When a freestanding sheet of Mo2S2SeTe is calculated with hybrid DFT (HSE06) (remark: doubtful: two programs disagree under PBEsol), the optical absorption of the free-standing film at λ = 589 nm is 3.520 % and the optical absorption of the free-standing film at λ = 193 nm is 15.87 %.